DFT results

At the PBEsol ΔSCF on r²SCAN+rVV10 geometries level, a Mo atom (in a molecule with no bond to the surface; bonded to 4 N) of intact adsorbed Mo(NMe2)4 on amorphous SiO2 with 4.1 OH per nm² (coverage 0.69 per nm²) (remark: its lab check passed, but had no case like this; one small patch, and a learned potential made the glass; the surface is metastable, as it has a lower form; its calibration, in a metal, may not carry over; at best metastable, as a reacted form is lower; less sure for a transition metal in a compound) shows a Mo 3d5/2 binding energy (referenced to the vacuum level of the adsorbate-free surface, calibrated to one measured line) of 233.91 eV.

At the DFT-r2SCAN level, an O atom (bonded to 2 In and 1 Zn; 2.85 Å from the defect) at interstitial H (charge -1; as a hydroxyl; nearest metals Zn at 2.6 Å, Zn at 2.7 Å, Zn at 2.8 Å, In at 2.9 Å and In at 3.3 Å) in a-InGaZnO4 (cooling rate 270 K/ps) (remark: not checked against measurements; a learned potential made the glass; metals trap two of the electrons, and in HSE06 such forms are almost never as stable as charge +1; includes a lasting rearrangement of the glass; without the cell's charged background, about 0.2 eV higher per unit of positive charge; with the core hole its sign may differ) shows an initial-state O 1s core-level shift (CLS) from the mean O binding energy in the defect-free film of -0.36 eV and an O 1s BE shift (initial state only, same atom, defective minus pristine) of 0.12 eV.